compound	space group	functional	remark	result
Co3Ag2Ru3	P3m1	DFT (PBEsol)	not the ground state	elastic stiffness constant C13 114.2 GPa; elastic stiffness constant C33 352.3 GPa; elastic stiffness constant C44 56.38 GPa; largest on-site spin moment 1.483 μB; VRH Poisson's ratio 0.319; longitudinal wave velocity of the polycrystalline aggregate 5.489 km s⁻¹
Ir2ZnGa	P4/mmm	hybrid DFT (HSE06)	-	elastic stiffness constant C13 170.6 GPa; elastic stiffness constant C33 361.5 GPa; elastic stiffness constant C44 122.5 GPa; VRH Poisson's ratio 0.295; longitudinal wave velocity of the polycrystalline aggregate 4.966 km s⁻¹; S-wave velocity of the polycrystalline material 2.678 km s⁻¹
SrCa2Se3	P-3m1	GAM	-	elastic stiffness constant C13 24.43 GPa; elastic stiffness constant C33 75.72 GPa; elastic stiffness constant C44 30.51 GPa; VRH Poisson's ratio 0.224; longitudinal wave velocity of the polycrystalline aggregate 4.532 km s⁻¹; S-wave velocity of the polycrystalline material 2.704 km s⁻¹
TlCoF6	R-3	DFT (PBEsol)	-	elastic stiffness constant C13 22.98 GPa; elastic stiffness constant C33 66.42 GPa; elastic stiffness constant C44 32.78 GPa; largest on-site spin moment 3.053 μB; VRH Poisson's ratio 0.180; longitudinal wave velocity of the polycrystalline aggregate 2.955 km s⁻¹
BaZnOTe	P3m1	DFT (PBEsol)	-	elastic stiffness constant C13 30.05 GPa; elastic stiffness constant C33 54.86 GPa; elastic stiffness constant C44 19.68 GPa; VRH Poisson's ratio 0.318; longitudinal wave velocity of the polycrystalline aggregate 3.582 km s⁻¹; S-wave velocity of the polycrystalline material 1.852 km s⁻¹
BeZn4Se5	I-4m2	DFT (PBEsol)	-	elastic stiffness constant C13 54.20 GPa; elastic stiffness constant C33 96.85 GPa; elastic stiffness constant C44 42.63 GPa; VRH Poisson's ratio 0.296; longitudinal wave velocity of the polycrystalline aggregate 4.605 km s⁻¹; S-wave velocity of the polycrystalline material 2.480 km s⁻¹
Ba2LuO3F	P4/nmm	hybrid DFT (HSE06)	-	elastic stiffness constant C13 57.45 GPa; elastic stiffness constant C33 141.7 GPa; elastic stiffness constant C44 32.54 GPa; VRH Poisson's ratio 0.297; longitudinal wave velocity of the polycrystalline aggregate 4.547 km s⁻¹; S-wave velocity of the polycrystalline material 2.442 km s⁻¹
ordered AlP0.8Sb0.2	I-4	DFT (PBEsol)	-	elastic stiffness constant C13 59.74 GPa; elastic stiffness constant C33 116.5 GPa; elastic stiffness constant C44 53.92 GPa; VRH Poisson's ratio 0.275; calculated Vickers hardness (empirical relation) 6.270 GPa; longitudinal wave velocity of the polycrystalline aggregate 6.819 km s⁻¹
LaMn2AlGaC	P4mm	DFT (PBEsol)	-	elastic stiffness constant C13 77.89 GPa; elastic stiffness constant C33 190.4 GPa; elastic stiffness constant C44 113.5 GPa; largest on-site spin moment 0.869 μB; VRH Poisson's ratio 0.208; longitudinal wave velocity of the polycrystalline aggregate 6.429 km s⁻¹
KTaN2	I-42d	DFT (PBEsol)	-	elastic stiffness constant C13 41.05 GPa; elastic stiffness constant C33 77.42 GPa; elastic stiffness constant C44 26.77 GPa; VRH Poisson's ratio 0.287; longitudinal wave velocity of the polycrystalline aggregate 4.104 km s⁻¹; S-wave velocity of the polycrystalline material 2.243 km s⁻¹
MgSi2	R-3m	DFT (r2SCAN)	-	elastic stiffness constant C13 32.68 GPa; elastic stiffness constant C33 114.6 GPa; elastic stiffness constant C44 28.57 GPa; VRH Poisson's ratio 0.255; longitudinal wave velocity of the polycrystalline aggregate 7.351 km s⁻¹; S-wave velocity of the polycrystalline material 4.218 km s⁻¹
SrCu2	P6/mmm	BEEF-vdW	-	elastic stiffness constant C13 27.53 GPa; elastic stiffness constant C33 49.79 GPa; elastic stiffness constant C44 24.54 GPa; polarization-averaged intraband plasma energy 5.014 eV; ħω_p,ab 5.379 eV; ħω_p,c 4.191 eV
Sr2TiO3F2	P4/nmm	DFT (PBEsol)	-	elastic stiffness constant C13 74.14 GPa; elastic stiffness constant C33 111.7 GPa; elastic stiffness constant C44 36.34 GPa; VRH Poisson's ratio 0.312; longitudinal wave velocity of the polycrystalline aggregate 5.734 km s⁻¹; S-wave velocity of the polycrystalline material 2.995 km s⁻¹
AgLi2AsS4	I-42m	DFT (PBEsol)	-	elastic stiffness constant C13 33.74 GPa; elastic stiffness constant C33 45.06 GPa; elastic stiffness constant C44 14.87 GPa; VRH Poisson's ratio 0.351; longitudinal wave velocity of the polycrystalline aggregate 4.238 km s⁻¹; S-wave velocity of the polycrystalline material 2.033 km s⁻¹
PtPd2Ga	P4/mmm	hybrid DFT (HSE06)	-	elastic stiffness constant C13 173.0 GPa; elastic stiffness constant C33 246.0 GPa; elastic stiffness constant C44 80.85 GPa; VRH Poisson's ratio 0.371; longitudinal wave velocity of the polycrystalline aggregate 4.439 km s⁻¹; S-wave velocity of the polycrystalline material 2.012 km s⁻¹
Rb2AgRhH6	P-3m1	DFT (PBEsol)	-	elastic stiffness constant C13 0.71 GPa; elastic stiffness constant C33 133.0 GPa; elastic stiffness constant C44 2.91 GPa; VRH Poisson's ratio 0.294